Computed values

crystal & space group & case & method & electronic density of states near the Fermi level (within about 0.2 eV) [states/eV per atom] & spin polarization near E$_F$ [%] & largest atomic spin magnetic moment [Bohr magnetons] \\
\hline
MnS$_2$(001) surface & Pa$\bar{3}$ & 10.9 Å thick film & DFT (PBEsol) & 0.765 & -58.90 & 2.639 \\